DFT results

MS2 gives PdSeBr [C2/m] (remark: doubtful: it includes the strain energy of another functional's geometry) a formation energy of -0.37 eV atom⁻¹.

PET-OMat-S (machine-learned potential) predicts that ordered Mg$_{0.5}$Cd$_{0.25}$Zn$_{0.25}$S [P1] has a formation energy of -1.07 eV atom⁻¹.

DFT (LDA) gives ZnCu$_2$GeSe$_4$ [I$\bar{4}$] a formation energy of -0.34 eV atom⁻¹.

DFT-r2SCAN predicts that Nb2Rh2InSb [I-42d] has a formation energy of -0.54 eV atom⁻¹.

MACE-MPA-0 (machine-learned potential) gives SmPt2Zn2 [P4/mmm] a formation energy of -0.81 eV atom⁻¹.

RPA@PBEsol gives MoSi2 [P4/mmm] (remark: doubtful: it includes the strain energy of another functional's geometry) a formation energy of -0.03 eV atom⁻¹. As measured, MoSi2 (I4/mmm) has a formation enthalpy of -131.9 kJ/mol (298 K).

DFT-PBEsol predicts that HfSiC2 [Pmm2] has a formation energy of 0.38 eV atom⁻¹.

DFT-PBEsol predicts that V$_2$PtPdGa$_2$ [P$\bar{6}$m2] (remark: not the ground state; doubtful) has a formation energy of -0.42 eV atom⁻¹.